Computed values

1. RbMo₃Te₃ (No. 176): r2SCAN mass per unit volume 6.25 g/cm3, signed distance to the hull of all other phases (positive above) -77 meV/atom
2. TiNbO₄ (No. 12): r2SCAN+U magnetization M 0.00 μB per atom